DFT results

| Formula | Symmetry | Method | Result |
|---|---|---|---|
| MgIn$_{2}$GeN$_{4}$ | Pmn2$_{1}$ | r2SCAN+rVV10 | calculated density 5.89 g cm⁻³; decomposition energy ΔE$_{d}$ (compound minus competing phases) 12 meV per atom; cohesive energy per atom 4.25 eV per atom |
| MoB$_{3}$ (molybdenum boride) | R$\bar{3}$m | r2SCAN | calculated density 5.83 g cm⁻³; decomposition energy ΔE$_{d}$ (compound minus competing phases) -1 meV per atom; cohesive energy per atom 6.37 eV per atom; density of states at the Fermi energy 0.11 per eV per atom |
| Cu$_{2}$InS$_{3}$ (copper indium sulfide) | Fdd2 | r2SCAN+rVV10 | calculated density 4.79 g cm⁻³; decomposition energy ΔE$_{d}$ (compound minus competing phases) -5 meV per atom; cohesive energy per atom 3.89 eV per atom; density of states at the Fermi energy 0.44 per eV per atom |
| BaCu$_{3}$As$_{2}$ (barium copper arsenide) | C2/m | r2SCAN | calculated density 6.83 g cm⁻³; decomposition energy ΔE$_{d}$ (compound minus competing phases) 5 meV per atom; cohesive energy per atom 3.76 eV per atom; density of states at the Fermi energy 0.33 per eV per atom |
| BiMoO4 | Pnna | r2SCAN | calculated density 7.54 g cm⁻³; decomposition energy ΔE$_{d}$ (compound minus competing phases) 54 meV per atom; cohesive energy per atom 4.99 eV per atom |
| Th-Sc-Co compound ThSc$_{2}$Co$_{9}$ | R$\bar{3}$m | r2SCAN | calculated density 8.46 g cm⁻³; decomposition energy ΔE$_{d}$ (compound minus competing phases) 9 meV per atom; cohesive energy per atom 4.88 eV per atom; density of states at the Fermi energy 0.87 per eV per atom |
| MnPdO$_{4}$ (manganese palladium oxide) | Cmmm | r2SCAN | calculated density 6.31 g cm⁻³; decomposition energy ΔE$_{d}$ (compound minus competing phases) 36 meV per atom; cohesive energy per atom 4.31 eV per atom |
| Sr$_{3}$MgGeN$_{4}$ | Pnna | r2SCAN | calculated density 4.68 g cm⁻³; decomposition energy ΔE$_{d}$ (compound minus competing phases) -23 meV per atom; cohesive energy per atom 4.20 eV per atom |